With HSE06 hybrid DFT, we obtain for rhombohedral NbBa3K3O7 (R3, rhombohedral) a volume of 18.7 Å³ per atom.
Calculations on triclinic Ga15CdCu16Se16S15I (P1, triclinic) with r²SCANh yield a volume of 20.6 Å³ per atom.
Calculations on TaOsAlGe (P4/nmm) with r2SCAN meta-GGA yield a volume of 15.0 Å³ per atom.
With r²SCAN+rVV10, we obtain for monoclinic GaSb5 (Cm, monoclinic) (no spin) a volume of 29.8 Å³ per atom.
Calculations on monoclinic BiO(HCO3) (C2/m, monoclinic) with r²SCAN+rVV10 yield a volume of 10.9 Å³ per atom.
With r2SCAN meta-GGA, we obtain for rhombohedral GaHf2C (R-3m, rhombohedral) a volume of 16.2 Å³ per atom.
Calculations on TeSO6 (C2/m) with r²SCAN+D4 yield a volume of 12.7 Å³ per atom.
Calculations on monoclinic RuYCaSrO6 (Pc, monoclinic) with r2SCAN meta-GGA yield a volume of 13.2 Å³ per atom.
With r²SCAN+U, we obtain for Cu2MoO4 (Cmc21) a volume of 13.1 Å³ per atom.
With r²SCANh, we obtain for Cu3VSe2S2 (Cmm2) a volume of 20.7 Å³ per atom.
With r²SCAN+rVV10, we obtain for tetragonal Zn3Co (I4/mmm, tetragonal) a volume of 12.6 Å³ per atom.
With r2SCAN meta-GGA, we obtain for KCuSnTe2 (Pnma) a volume of 31.3 Å³ per atom.
With r2SCAN meta-GGA, we obtain for monoclinic TaTi4N6 (C2/m, monoclinic) a volume of 10.3 Å³ per atom.
With r2SCAN meta-GGA, we obtain for BaV4C4 (Cmcm) a volume of 14.8 Å³ per atom.
With r²SCAN+rVV10, we obtain for GdCuHg7Zn7Se8S8 (Cm) a volume of 24.1 Å³ per atom.
With r2SCAN meta-GGA, we obtain for Ti3PtC2 (P63/mmc) a volume of 12.1 Å³ per atom.